{"formula": "AgTeSe", "sg": "R3m", "xc": "r²SCAN+rVV10", "R at λ = 450 nm [%]": 26, "R at λ = 550 nm [%]": 30, "R at λ = 633 nm [%]": 39, "R at λ = 650 nm [%]": 41}